First-principles data

tribarium silicate (Ba3SiO5) (space group I4/mcm, tetragonal), B substitutional on Si, on 1 of 8 sublattice sites by HSE (remark: doubtful: the cell isn't fully relaxed) => theoretical widest gap in the density of states around E_F 4.795 eV, theoretical energy separation between the highest filled and lowest empty states 0.000 eV, cell spin magnetic moment 1 μ_B, max. atomic spin moment m_s 0.130 μ_B
Ga4AlP3As2 (space group Cm, monoclinic), Sb substitutional on As (next to 4 Ga), on 1 of 6 sublattice sites by r2SCAN0+SOC => theoretical widest gap in the density of states around E_F 2.720 eV, theoretical energy separation between the highest filled and lowest empty states 2.720 eV